Computed values

## CuAu-ordered Ga2PAs (space group P-4m2)
DFT-PBEsol results
hole mass (harmonic mean over directions): 0.143 m_e

## ScAuLiAl (space group F-43m)
DFT-HSE06 results
bulk modulus: 98 GPa

## CuAu-I-type RhMn
PBEsol+DMFT results
largest lasting moment of a d shell in the paramagnet: 3.104 μB
largest instantaneous moment of a d shell: 3.395 μB

## MoNi7 (space group P-6m2), +1% biaxial strain in the (0001) plane
DFT-r2SCAN results
strain normal to the (0001) plane: -0.733 %

## Li4In2Al2Se3S5 (space group P1)
CAM-B3LYP results
computed band gap: 6.34 eV

## ordered LuAs0.5Sb0.5 (space group R-3m)
DFT-HSE06 results
density of states within about 0.2 eV of the Fermi level: 0.096 states/eV per atom

## Cs2GeF6 (space group Fm-3m)
TASK results
computed band gap: 9.05 eV

## Hf3Si5C8 (space group P3m1)
SCAN results
remark: doubtful: the smearing may have much effect on the result
computed smallest direct gap: 1.559 eV